With r²SCAN+U, we obtain for NH$_4$NaNi$_3$(P$_2$O$_7$)$_2$·2H$_2$O in C2/c a field gradient Vzz (Na) of -1.16 ×10²¹ V/m², a field gradient's asymmetry (Na) of 0.49, a quadrupole coupling size (Na) of 2.92 MHz, a highest NQR line (Na) of 1.52 MHz, a field gradient Vzz (N) of -0.82 ×10²¹ V/m² and a field gradient's asymmetry (N) of 0.90.
With r²SCAN, we obtain for the Sc-Hf-Ga compound ScHf$_3$Ga$_{12}$ in P4mm a states at Fermi level with spin-orbit coupling of 0.21 per eV per atom.
With r²SCAN, we obtain for yttrium scandium silicide (Y$_2$ScSi$_2$) in P4/mbm a permittivity at 633 nm (ε1) of 7.1 and a permittivity at 633 nm (ε2) of 16.
Calculations on the Ba-Au-Ga compound Ba$_2$Au$_2$Ga in C2/m with r²SCAN yield an electrons per atom (filled shells, Ga 4p) of 2.8 and a band centre from the Fermi level (filled shells, Ga 4p) of -2.07 eV.
With r²SCAN, we obtain for BaPtSnSi2 in I4mm (remark: metallic, and in good metals electrons carry most of the heat) a bulk over shear modulus of 1.86, a longitudinal sound speed of 4.39 km/s, a transverse sound speed of 2.45 km/s, a mean sound speed of 2.73 km/s, a Debye temperature of 289 K and a minimum lattice thermal conductivity of 0.65 W/(m K).
Calculations on LaAg4Zn in F-43m with r²SCAN yield an interband ε2 (0.5 eV) of 46, an interband ε2 (0.75 eV) of 53, an interband ε2 (1 eV) of 37, an interband ε2 (1.25 eV) of 29, an interband ε2 (1.5 eV) of 39 and an interband ε2 (2 eV) of 19.
With r²SCAN+rVV10, we obtain for K$_3$GeTe$_3$ in C2/c an electron density of states mass of 0.82 m_e, an effective density of conduction states at 300 K of 1.9e+19 per cm³, a distance to the next conduction band of 0.00 eV, a hole mass of 2.9 m_e, a hole density of states mass of 2.2 m_e and an effective density of valence states at 300 K of 8.4e+19 per cm³.
With r²SCAN, we obtain for rubidium indium sulfide (RbIn$_5$S$_8$) in C2/m a hole mass (at 21° from c) of 0.64 m_e, a hole mass (along b) of 1.5 m_e and a hole mass (at 6° from [101]) of 4.7 m_e.
Calculations on francium sodium vanadium chloride (Fr$_2$NaVCl$_6$) in Fm-3m with r²SCAN+U+rVV10 yield an effective density of valence states at 300 K of 5.4e+20 per cm³, a distance to the next valence band of its spin of 0.02 eV and a distance to the valence top of the other spin of 0.78 eV.
With r²SCAN+rVV10, we obtain for Tl$_2$NbBr$_2$Cl$_4$ in C2/m a distance to the next valence band of its spin of 1.84 eV.
Calculations on the Ni-Rh compound NiRh$_3$ in P4/mmm with r²SCAN yield a mean Bader charge (Ni) of 0.19 e and a mean Bader charge (Rh) of -0.06 e.
Calculations on K$_2$GeTeO$_6$ in R3 with r²SCAN + SOC yield a valence spin splitting of 6 meV and a conduction spin splitting of 0.00 meV.
With r²SCAN, we obtain for the Au-In-Sn compound Au$_4$In$_3$Sn$_3$ in P3m1 a colour CIELAB (L*) of 90, a colour CIELAB (a*) of 1, a colour CIELAB (b*) of 2 and a colour CIELAB (C*) of 2.
With r²SCAN+rVV10, we obtain for ThAsTe in P4/nmm a formation energy of -1.37 eV per atom.
Calculations on cesium cobalt manganese sulfide (Cs$_2$CoMnS$_4$) in Fddd with r²SCAN+rVV10 yield an electrons per atom (filled shells, S 3p) of 4.9 and a band centre from the valence band top (filled shells, S 3p) of -3.05 eV.
With r²SCAN, we obtain for tantalum niobium sulfide (Ta$_4$NbS$_8$) in P6$_3$/mmc a shear modulus of 68.1 GPa, a Young's modulus of 165 GPa, a Poisson ratio of 0.21, a density of 7.33 g/cm³, a hydrostatic bulk modulus of 94.2 GPa and a universal anisotropy index of 0.19.